First-principles data

With DFT-PBEsol, we obtain for P21/c Hf$_{0.5}$Zr$_{0.5}$O$_{2}$ with 6.25% of the cations replaced by In and 6.25% by Ta (fully relaxed, single Hf$_{14}$Zr$_{14}$In$_{2}$Ta$_{2}$O$_{64}$ SQS) (remark: not checked against measurements) a direction-averaged optical permittivity of 5.17.
With DFT (LDA), we obtain for HfO$_{2}$ doped with 12.5% V (cation-site basis) in the polar orthorhombic Pca2_1 phase, with 3.12% cation vacancies (cation-site basis) as charge compensation (fully relaxed, single Hf$_{27}$V$_{4}$O$_{64}$ SQS) (remark: not checked against measurements) a direction-averaged optical permittivity of 5.58.
Calculations on P21/c Hf$_{0.5}$Zr$_{0.5}$O$_{2}$ co-doped with 6.25% Gd and 6.25% Sc on the cation sublattice, charge-compensated by vacancies on 3.12% of O sites (fully relaxed, single Hf$_{14}$Zr$_{14}$Gd$_{2}$Sc$_{2}$O$_{62}$ SQS) with r2SCAN+rVV10 (remark: not checked against measurements) yield a direction-averaged optical permittivity of 4.60.
Calculations on vacancy-compensated Co-doped Pca2₁ ZrO$_{2}$, Co on 6.25% of cation sites and vacancies on 3.12% of O sites (fully relaxed, single Zr$_{30}$Co$_{2}$O$_{62}$ SQS) with r2SCAN+rVV10 (remark: not checked against measurements) yield a direction-averaged optical permittivity of 5.01.
Calculations on ZrO$_{2}$, tetragonal, S.G. P42/nmc, 6.25% of cation sites occupied by Ce (coherent with the (001) plane of the polar phase at +2% biaxial strain, in its own most stable orientation, one SQS supercell (Zr$_{30}$Ce$_{2}$O$_{64}$)) with DFT-PBEsol (remark: not checked against measurements; the tetragonal cell is distorted, and is tetragonal only on average) yield a direction-averaged optical permittivity of 5.38.
Calculations on monoclinic (P21/c) ZrO2 with Al on 6.25% of the cation sites, Sc on 6.25% of the cation sites and compensating vacancies on 3.12% of the O sites (stress-free, one quasi-random Zr28Al2Sc2O62 cell) with r2SCAN+rVV10 (remark: not checked against measurements) yield a direction-averaged optical permittivity of 4.72.
With r2SCAN+rVV10, we obtain for P21/c Hf$_{0.5}$Zr$_{0.5}$O$_{2}$ with 3.12% of the cations replaced by Sc and 3.12% by P (fully relaxed, single Hf$_{15}$Zr$_{15}$ScPO$_{64}$ SQS) (remark: not checked against measurements) a direction-averaged optical permittivity of 4.65.
Calculations on tetragonal (P42/nmc) Hf$_{0.5}$Zr$_{0.5}$O$_{2}$:Sc with Sc at a cation-site fraction of 6.25% and compensating V_O at an O-site fraction of 1.56% (coherent with the (001) plane of the polar phase at -1% biaxial strain, in its own most stable orientation, one SQS supercell (Hf$_{15}$Zr$_{15}$Sc$_{2}$O$_{63}$)) with r2SCAN+rVV10 (remark: not checked against measurements) yield a direction-averaged optical permittivity of 4.90.
Calculations on tetragonal (P42/nmc) Hf$_{0.5}$Zr$_{0.5}$O$_{2}$:Pb with Pb at a cation-site fraction of 9.38% and compensating V_O at an O-site fraction of 4.69% (fully relaxed, single Zr$_{15}$Hf$_{14}$Pb$_{3}$O$_{61}$ SQS) with DFT-r2SCAN (remark: not checked against measurements; the tetragonal cell is distorted, and is tetragonal only on average) yield a direction-averaged optical permittivity of 4.99.
Calculations on tetragonal (P42/nmc) ZrO2 with Y on 12.5% of the cation sites and compensating vacancies on 3.12% of the O sites, with the dopants clustered on neighbouring sites (Zr$_{28}$Y$_{4}$O$_{62}$ periodic cell, no epitaxial constraint, relaxed lattice) with DFT-HSE06 yield a direction-averaged optical permittivity of 4.59.
Calculations on Y,Ti-codoped t-HfO$_{2}$ (P42/nmc) with 12.5% Y and 6.25% Ti on the cation sublattice and 3.12% of O sites vacant for charge compensation (fully relaxed, single Hf$_{26}$Y$_{4}$Ti$_{2}$O$_{62}$ SQS) with DFT-PBEsol (remark: not checked against measurements; the tetragonal cell is distorted, and is tetragonal only on average) yield a direction-averaged optical permittivity of 5.14.
Calculations on tetragonal (P42/nmc) Hf0.5Zr0.5O2 with Si on 6.25% of the cation sites (clamped to the polar phase's (111) plane at +1% biaxial strain, in its own lowest orientation, one quasi-random Hf15Zr15Si2O64 cell) with DFT (LDA) (remark: not checked against measurements; the tetragonal cell is distorted, and is tetragonal only on average) yield a direction-averaged optical permittivity of 5.20.
With r2SCAN+rVV10, we obtain for Si/Sn co-doped tetragonal HfO$_{2}$ (P42/nmc) with 3.12% Si and 3.12% Sn on the cation sites (fully relaxed, single Hf$_{30}$SiSnO$_{64}$ SQS) (remark: not checked against measurements; the tetragonal cell is distorted, and is tetragonal only on average) a direction-averaged optical permittivity of 4.67.
With DFT-r2SCAN, we obtain for monoclinic (P21/c) ZrO2 with N on 3.12% of the anion sites and compensating vacancies on 1.56% of the O sites (stress-free, Zr32O61N2 cell) (remark: not checked against measurements) a direction-averaged optical permittivity of 4.93.
Calculations on tetragonal (P42/nmc) HfO2 with Y on 6.25% of the cation sites and compensating vacancies on 1.56% of the O sites (clamped to the polar phase's (001) plane at -3% biaxial strain, in its own lowest orientation, one quasi-random Hf30Y2O63 cell) with DFT-PBEsol (remark: not checked against measurements) yield a direction-averaged optical permittivity of 5.13.
With DFT-HSE06, we obtain for tetragonal (P42/nmc) Hf$_{0.5}$Zr$_{0.5}$O$_{2}$:Co with Co at a cation-site fraction of 3.12% and compensating V_O at an O-site fraction of 1.56% (fully relaxed, single Zr$_{16}$Hf$_{15}$CoO$_{63}$ SQS) (remark: not checked against measurements; the cell is held, and may deform if free) a direction-averaged optical permittivity of 4.56.
With DFT-r2SCAN, we obtain for monoclinic (P21/c) ZrO2 with V on 12.5% of the cation sites and compensating vacancies on 3.12% of the cation sites (stress-free, one quasi-random Zr27V4O64 cell) (remark: not checked against measurements) a direction-averaged optical permittivity of 5.05.
Calculations on the ferroelectric orthorhombic phase of HfO$_{2}$ with 12.5% Ce on cation sites, the dopants in a cluster of adjacent sites (Hf$_{28}$Ce$_{4}$O$_{64}$ periodic cell, no epitaxial constraint, relaxed lattice) with DFT-r2SCAN (remark: not checked against measurements) yield a direction-averaged optical permittivity of 5.00.
With DFT-r2SCAN, we obtain for vacancy-compensated La-doped Pca2₁ Hf$_{0.5}$Zr$_{0.5}$O$_{2}$, La on 18.8% of cation sites and vacancies on 4.69% of O sites (fully relaxed, single Hf$_{13}$Zr$_{13}$La$_{6}$O$_{61}$ SQS) (remark: not checked against measurements; the polar phase is strongly distorted) a direction-averaged optical permittivity of 4.74.
With DFT-HSE06, we obtain for vacancy-compensated Ni-doped ZrO$_{2}$ (monoclinic, P21/c) with 3.12% Ni on cation sites and 1.56% vacancies on O sites (fully relaxed, single Zr$_{31}$NiO$_{63}$ SQS) (remark: not checked against measurements) a direction-averaged optical permittivity of 4.48.
Calculations on monoclinic (P21/c) ZrO2 with Sc on 3.12% of the cation sites and F on 1.56% of the anion sites (stress-free, one quasi-random Zr31ScO63F cell) with DFT-HSE06 (remark: not checked against measurements) yield a direction-averaged optical permittivity of 4.47.
Calculations on tetragonal (P42/nmc) ZrO$_{2}$:Dy with Dy at a cation-site fraction of 6.25% and compensating V_O at an O-site fraction of 1.56% (fully relaxed, single Zr$_{30}$Dy$_{2}$O$_{63}$ SQS) with r2SCAN+rVV10 (remark: not checked against measurements) yield a direction-averaged optical permittivity of 5.05.
With DFT-r2SCAN, we obtain for monoclinic (P21/c) ZrO2 with Y on 12.5% of the cation sites, Ce on 6.25% of the cation sites and compensating vacancies on 3.12% of the O sites (stress-free, one quasi-random Zr26Y4Ce2O62 cell) (remark: not checked against measurements) a direction-averaged optical permittivity of 4.76.
Calculations on Ce-substituted Pca2₁ HfO$_{2}$, 6.25% of cation sites (fully relaxed, single Hf$_{30}$Ce$_{2}$O$_{64}$ SQS) with r2SCAN+rVV10 (remark: not checked against measurements) yield a direction-averaged optical permittivity of 4.88.